Simulation summary

We ran DFT (r2SCAN) on pyrochlore Ge2O7Yb2 and found that its formation energy is -2.67 eV per atom.
We ran r2SCAN+rVV10 on Ba3GeSe4 [Pm] and found that its formation energy is -1.78 eV per atom.